Computed values

Task: estimate the PBEsol+SOC result for EuAuTeF (P4/nmm).
Answer: magnetic moment 1.73 Bohr magnetons per atom